DFT results

1. ScIr₃B₂ in P6/mmm: PET-OMat-S (machine-learned potential) heat of formation -0.62 eV atom⁻¹